DFT results

At the DFT-PBEsol level, the (112̄0) facet of CsNaCd₂Sb₂ (P3̄m1, trigonal) (7.3 Å thick film) shows a surface energy of 0.38 J/m2. At the HSE12 level, a (100) film of PtB (about 8 Å thick, with Ni for the outermost Pt) (remark: doubtful) shows a density of states within about 0.2 eV of the Fermi level of 0.188 states/eV per atom. At the hybrid DFT (HSE06) level, the (010) facet of Ge₃SSeTe (Cm, monoclinic) (4.0 Å thick film) shows a calculated band gap of 1.54 eV. According to hybrid DFT (HSE06), the (110) facet of HfTiMoNi (F4̄3m, cubic) (8.8 Å thick film) has a work function of 4.31 eV. According to DFT (r2SCAN), the point defect Mo_In in rocksalt indium(III) arsenide (on 1 of 16 sublattice sites) (remark: doubtful) has a substitution energy of 0.75 eV. At the MS-PBEl level, the (100) surface of Zr2TaGe2 (P4/mbm) (6.9 Å film) shows a work function of 3.62 eV. According to DFT (r2SCAN), Ga₃AlAs₄ (P3m1, trigonal) has a calculated widest gap near the Fermi level of 1.068 eV and a calculated gap between filled and empty levels of 1.068 eV. Measurements on Ga0.75Al0.25As (alloy, F-43m) find a band gap of 1.81 eV (film, 300 K, direct, reflectivity). According to N12, the neutral point defect Hᵢ in MgCu₅ (R32, rhombohedral) (24-atom supercell) has a density of states within about 0.4 eV of the Fermi level of 0.266 states/eV per atom.